crystal; symmetry; method; calculated band gap Eg [eV]; measured
Al2Se3; Cmc21; HSE06; 3.16; Al2Se3 (defect wurtzite, P63mc): band gap = 3.1 eV (300 K)
NaLiSnTe2; P4/nmm; HSEsol; 0.97; -
orthorhombic Ta₃O₇F; Cmmm; DD-r2SCANH with spin-orbit coupling; 4.06; -
tetragonal CdAs; P4₂/mnm; HSE06; 0.52; -
trigonal BaTiO₃; P3̄m1; r2SCAN; 2.13; BaTiO3 (phase not stated): band gap = 3.41 eV (polycrystal, thermal gap extrapolated to 0 K from high-temperature redox enthalpies, high-temperature equilibrium conductivity)
hexagonal MnS; P6₃mc; HSE06; 4.02; -
SrBeAs2; Imm2; HSE06; 0.51; -
hexagonal Pd₂SbTe; P6̄m2; r2SCAN; 0.00; -